Computed values

ωB97M-V//ωB97X-D3(BJ) predicts that the gas-phase dissociation ZrCl3(SMe) → ZrCl2(SMe) + Cl (remark: not checked against measurements) has a bond dissociation energy at 0 K of 4.97 eV.